Simulation summary

[ωB97M-V/SMD//B3LYP-D4 with no outer waters] [Hg(NH3)6]²⁺(aq), octahedral coordination, spin singlet: Hg–N(ammine) Wiberg bond order = 0.14